Computed values

Formula & Symmetry & Method & Energy of formation [eV/atom] & measured \\
\hline
molybdenum disilicide & Cmcm, #63 & r2SCAN & -0.18 & MoSi2 (I4/mmm): formation enthalpy = -130 kJ/mol \\